Simulation summary

formula, space group, theory, result
monoclinic Ga₂Ba₄O₇, "P2₁/c, no. 14", r2SCAN, average self-force constant of Ba 98 N/m; average self-force constant of Ga 361 N/m; average self-force constant of O 151 N/m
rhombohedral Mg₂SeBr₂, "R3̄m, no. 166", r2SCAN+rVV10, average self-force constant of Mg 72 N/m; average self-force constant of Se 99 N/m; average self-force constant of Br 67 N/m